Calculated properties

| Crystal | Space group | Method | E<sub>form</sub> [eV per atom] |
|---|---|---|---|
| trigonal CaAg<sub>2</sub>SeTe | P3m1 | PET-OMAD-S (machine-learned potential) | -0.74 |
| Cs2AgInCl6 double perovskite | No. 225 | DFT-r2SCAN | -1.69 |
| cubic Ba<sub>2</sub>AsTaO<sub>6</sub> | Fm-3m | MACE-MPA-0 (machine-learned potential) | -2.61 |
| tetragonal TaTiNbAu | P4mm | PET-OMat-S (machine-learned potential) | -0.17 |
| hexagonal Hf<sub>6</sub>Se<sub>5</sub>S | P-62m | DFT-HSE06 | -1.26 |
| rhombohedral ScBiS<sub>3</sub> | R3c | PET-OMat-S (machine-learned potential) | -1.10 |
| Hf2NbIrO8 | No. 35 | DFT-PBEsol | -2.62 |
| hexagonal HfPdSi | P-62m | PET-OMAD-S (machine-learned potential) | -0.98 |